C28H28N2O4 (space group P-1) by r2SCAN+rVV10 → m_e* at 10° from [101] 3.8 mₑ, effective electron mass at 13° to the a direction 13 mₑ, effective electron mass at 8° to the b* axis 34 mₑ
Zn2(BO3)Cl (space group R-3c) by r2SCAN → electron mass m* in the basal (ab) plane 0.51 mₑ, electron effective mass m_e* along the c direction 0.47 mₑ
Sr3AsP (space group P21/c) by r2SCAN+rVV10 → electron m* (∥ b) 0.34 mₑ, electron effective mass perpendicular to that direction 0.23 mₑ
C17H18N2OS (space group P-1) by r2SCAN+rVV10 → m_e* at 9° from [110] 2.7 mₑ, m_e* at 4° from [1−10] 7.8 mₑ
Ba4SrMn2O9 (space group P321) by r2SCAN+U → electron mass m* in the basal (ab) plane 24 mₑ, electron effective mass m_e* along the c direction 18 mₑ
RbInHfF6 (space group P-31c) by r2SCAN → electron mass m* in the basal (ab) plane 3.2 mₑ, electron effective mass m_e* along the c direction 0.26 mₑ
lawsonite (CaAl2Si2O7(OH)2·H2O) (space group Pnma) by r2SCAN → electron effective mass m_e* along the c direction 0.46 mₑ, effective electron mass in the a direction 0.47 mₑ, electron m* (∥ b) 0.47 mₑ
PaOTeBr (space group R3m) by r2SCAN+rVV10 → electron mass m* in the basal (ab) plane 9.0 mₑ, electron effective mass m_e* along the c direction 2.1 mₑ
CsScF4 (space group Pmmn) by r2SCAN → electron m* (∥ b) 1.6 mₑ, effective electron mass in the a direction 1.6 mₑ
AgScTe2 (space group R-3m) by r2SCAN+rVV10 → electron mass m* in the basal (ab) plane 0.88 mₑ, electron effective mass m_e* along the c direction 0.68 mₑ
C10H8F5O4Re (space group P-1) by r2SCAN+rVV10 → effective electron mass at 16° to the b* axis 12 mₑ, m_e* at 14° from [101] 31 mₑ
CuV5O12 (space group C2) by r2SCAN+U → electron m* (∥ b) 1.8 mₑ, m_n* at 9° to the bc-plane normal 1.9 mₑ, electron effective mass along a direction 9° from [001] 16 mₑ
TlDyP2Se6 (space group P2_1) by r2SCAN+rVV10 → effective electron mass at 18° to the a direction 0.99 mₑ, electron m* (∥ b) 1.5 mₑ, electron effective mass at 18° from c* 2.3 mₑ
Tl2BiAsTe4 (space group P2/m) by r2SCAN+rVV10 → electron m* (∥ b) 0.10 mₑ, m_e* at 17° from [101] 0.13 mₑ, m_e* at 12° from [10−1] 0.20 mₑ
Li2Sr2Al(PO4)3 (space group P21/c) by r2SCAN → electron m* (∥ b) 0.59 mₑ, electron effective mass perpendicular to that direction 0.54 mₑ
CoMn3O8 (space group R-3m) by r2SCAN+U → electron mass m* in the basal (ab) plane 4.6 mₑ, electron effective mass m_e* along the c direction 3.1 mₑ
Na2Tl3GaBr6 (space group C2/m) by r2SCAN+rVV10 → electron effective mass m_e* along the c direction 0.33 mₑ, electron m* (∥ b) 0.34 mₑ, electron effective mass perpendicular to the bc plane 0.60 mₑ
VS2Cl2 (space group C2/m) by r2SCAN+rVV10 → m_n* at 12° to the bc-plane normal 3.5 mₑ, electron effective mass along a direction 12° from [001] 4.7 mₑ, electron m* (∥ b) 6.4 mₑ
SrGeOS (space group Pbcm) by r2SCAN → electron effective mass m_e* along the c direction 0.38 mₑ, electron m* (∥ b) 1.1 mₑ, effective electron mass in the a direction 1.3 mₑ
C2H12Br4HgN6 (space group C2/c) by r2SCAN+rVV10 → m_e* at 8° from [10−1] 0.99 mₑ, electron m* (∥ b) 1.0 mₑ, m_n* at 21° to the bc-plane normal 1.1 mₑ
zirconium tetrafluoride (ZrF4) (space group I4_1/amd) by r2SCAN → electron mass m* in the basal (ab) plane 8.0 mₑ, electron effective mass m_e* along the c direction 9.8 mₑ
FrBr2 (space group I4/mmm) by r2SCAN+rVV10 → electron mass m* in the basal (ab) plane 6.8 mₑ, electron effective mass m_e* along the c direction 0.59 mₑ
indium titanate (In2TiO5) (space group Pnma) by r2SCAN → effective electron mass in the a direction 0.30 mₑ, electron m* (∥ b) 0.32 mₑ, electron effective mass m_e* along the c direction 0.36 mₑ
ZnVO3 (space group Pnma) by r2SCAN+U → effective electron mass in the a direction 0.55 mₑ, electron effective mass m_e* along the c direction 1.1 mₑ